First-principles data

Calculations on Rb4PbBr6 (R-3c) with r²SCAN+rVV10 yield a crystallographic density Dx of 4.15 g/cm^3, an energy above the lowest-energy combination of other phases of -7 meV atom⁻¹ and an energy of cohesion of 3.14 eV atom⁻¹. With PBE, we obtain for Co1 Ni1 Sc1 Zr1 (No. 216) a maximum on-site magnetic moment of 0.51 Bohr magnetons, a Js of 0.05 T, an abs(P(EF)) of 3 % and an energy by which FM order is favored over the best competing order of 6 meV per magnetic atom.